Simulation summary

revPBE predicts that TiHf3O8 (P-43m) (remark: doubtful) has a direction-averaged hole mass mh (harmonic mean) of 2.442 mₑ.
DFT-PBE predicts that wurtzite BP (P63mc) (-1% biaxial strain in the (0001) plane) has a direction-averaged hole mass mh (harmonic mean) of 0.364 mₑ, a strain-induced change in total energy of 3.869 meV per atom and an avg. in-plane stress (+ = tension) of -4.777 GPa.
DFT-PBEsol predicts that Al3In2P2As3 (R3m) (under biaxial strain of -0.5% in the (11-20) plane) has a direction-averaged hole mass mh (harmonic mean) of 0.224 mₑ, a strain-induced change in total energy of 0.531 meV per atom and an avg. in-plane stress (+ = tension) of -0.696 GPa.
DFT (LDA) predicts that BN (P6_3/mmc) (under biaxial strain of -1% in the (0001) plane) (remark: doubtful) has a direction-averaged hole mass mh (harmonic mean) of 1.087 mₑ.
LDA+U gives SnTi2Pb3O9 (Pm) (under biaxial strain of +0.75% in the (001) plane) a direction-averaged hole mass mh (harmonic mean) of 0.592 mₑ.
DFT (LDA) gives AlGa2BN4 (P3m1) a direction-averaged hole mass mh (harmonic mean) of 0.614 mₑ.
LAK predicts that K4Cl3Br (Pmmm) (under biaxial strain of -2.4% in the (010) plane) (remark: doubtful) has a direction-averaged hole mass mh (harmonic mean) of 0.953 mₑ.
DFT-PBEsol gives TiZrMg2O6 (Fm-3m) (remark: doubtful) a direction-averaged hole mass mh (harmonic mean) of 1.531 mₑ.
PBE+SOC predicts that NaK5Te3 (P-62m) (remark: doubtful) has a direction-averaged hole mass mh (harmonic mean) of 1.351 mₑ.
r²SCAN+D3(BJ) gives Ga4As3P (Cm) (-3% biaxial strain in the (001) plane, other dimensions held) a direction-averaged hole mass mh (harmonic mean) of 0.226 mₑ, a strain-induced change in total energy of 25.29 meV per atom and an avg. in-plane stress (+ = tension) of -6.590 GPa.
SCAN predicts that HfGeO4 (Cmmm) has a direction-averaged hole mass mh (harmonic mean) of 1.631 mₑ.
SCAN gives SnSi2C3 (I-4m2) (+2.4% biaxial strain in the (001) plane, other dimensions held) a direction-averaged hole mass mh (harmonic mean) of 0.407 mₑ, a strain-induced change in total energy of 18.75 meV per atom and an avg. in-plane stress (+ = tension) of 9.928 GPa.
DFT-PBEsol gives AlInSc2N4 (C2/m) (under uniaxial strain of +2.4% in the [100] direction) (remark: doubtful: the k-points may have missed a band edge, or a crossing of bands) a direction-averaged hole mass mh (harmonic mean) of 0.605 mₑ.
optB86b-vdW gives AlInCdO4 (Imma) (under biaxial strain of +1.5% in the (001) plane) a direction-averaged hole mass mh (harmonic mean) of 1.341 mₑ.
PW91 predicts that an atomically thin sheet of MoWSe4 (in-plane εxx = εyy = +1%) has a direction-averaged hole mass mh (harmonic mean) of 0.526 mₑ.
DFT (r2SCAN) gives alpha-KBH4 (F-43m) (under uniaxial strain of -1% in the [110] direction) a direction-averaged hole mass mh (harmonic mean) of 1.562 mₑ, a strain-induced change in total energy of 0.128 meV per atom and a uniaxial stress σ (positive in tension) of -0.239 GPa.
DFT (r2SCAN) gives MnCaLi3As3 (R-3) (remark: doubtful: the gap is so narrow that the bands may be inverted) a direction-averaged hole mass mh (harmonic mean) of 0.724 mₑ.
r²SCAN+D3(BJ) predicts that SnZnCu2S3Se (C2) has a direction-averaged hole mass mh (harmonic mean) of 0.246 mₑ.
DFT-PBEsol predicts that Mg2GeSiN4 (P2_1) (under biaxial strain of +1% in the (010) plane) has a direction-averaged hole mass mh (harmonic mean) of 1.549 mₑ, a strain-induced change in total energy of 2.375 meV per atom and an avg. in-plane stress (+ = tension) of 3.489 GPa.
mBJ gives ZnLiCsF4 (P4/mmm) a direction-averaged hole mass mh (harmonic mean) of 2.268 mₑ.
DFT-PBE predicts that cubic GeTiO3 (remark: doubtful) has a direction-averaged hole mass mh (harmonic mean) of 1.497 mₑ.
DFT (LDA) predicts that 2H-AlP has a direction-averaged hole mass mh (harmonic mean) of 0.439 mₑ.
optB86b-vdW predicts that AlB3N4 (Amm2) (remark: doubtful) has a direction-averaged hole mass mh (harmonic mean) of 1.345 mₑ.
DFT-PBE gives InCu2ScO4 (P-3m1) (under biaxial strain of -1% in the (0001) plane) (remark: doubtful) a direction-averaged hole mass mh (harmonic mean) of 1.390 mₑ.
DFT (r2SCAN) predicts that GaScGeSiO7 (P1) has a direction-averaged hole mass mh (harmonic mean) of 2.989 mₑ.
DFT-PBE predicts that GaAl2N3 (P3m1) (-3% biaxial strain in the (0001) plane) has a direction-averaged hole mass mh (harmonic mean) of 0.691 mₑ, a strain-induced change in total energy of 28.92 meV per atom and an avg. in-plane stress (+ = tension) of -14.59 GPa.
LAK gives Ga2InSc2N5 (R-3m) a direction-averaged hole mass mh (harmonic mean) of 0.760 mₑ.
r²SCAN+D3(BJ) predicts that PF5 (P6_3/mmc) (+6.75% [1-100]/[0001] shear strain) (remark: doubtful) has a direction-averaged hole mass mh (harmonic mean) of 8.430 mₑ.
DFT-PBEsol predicts that NaCl-type CaSe has a direction-averaged hole mass mh (harmonic mean) of 0.377 mₑ.
DFT (r2SCAN) gives Al5B2N7 (R3m) a direction-averaged hole mass mh (harmonic mean) of 0.780 mₑ.
DFT-PBEsol gives Ga3PAs2 (P6_3mc) ((10-10) biaxial strain, ε∥ = +1.6%, ε⊥ = 0) a direction-averaged hole mass mh (harmonic mean) of 0.097 mₑ, a strain-induced change in total energy of 5.480 meV per atom and an avg. in-plane stress (+ = tension) of 2.733 GPa.
rSCAN predicts that Al5YN6 (P-3m1) (cell parameters taken from YGa5N6) has a direction-averaged hole mass mh (harmonic mean) of 0.473 mₑ.